Computed values

According to HSE06 ΔSCF, a Si atom (bonded to 1 O at 1.66 Å and 3 Si at 2.28 to 2.54 Å; 1.3 Å from the defect's centre; 0.9 Å into the Si from the interface) at an O vacancy (charge 0; 0.4 Å into the Si from the interface) in a stack of SiO₂/Si(001) under 1.5% biaxial compressive strain (remark: atoms' shifts narrowly missed their lab check; one small model of the interface; the frozen core made Si's shifts 12% too large in test molecules) has a Si 2p core-level shift relative to the same atom in the defect-free structure of -0.51 eV.